formula & symmetry & theory & remark & result \\
\hline
Pt$_{3}$Pd$_{3}$GeSb$_{2}$ & P$\bar{6}$2m & DFT-r2SCAN & - & density 13.19 g/cm³; cohesive energy 4.65 eV/atom; states at Fermi level 0.493 per eV per atom \\
Al$_{2}$CeN$_{3}$ & Cmc2$_{1}$ & r2SCANh & the magnetic order is undecided & largest atomic moment 0.93 μB; magnetisation 0.00 T; lead of parallel spins over the best other order -1 meV per magnetic atom \\
Al2Cr2Te5 & P63/mmc & r2SCAN+rVV10 & the magnetic order is undecided & largest atomic moment 3.74 μB; magnetisation 0.00 T; size of the spin polarisation at Fermi level 0.00 %; lead of parallel spins over the best other order -1 meV per magnetic atom \\
Sc$_{3}$ZnN$_{2}$ & P6$_{3}$/mmc & DFT-r2SCAN & - & formation energy -1.49 eV per atom \\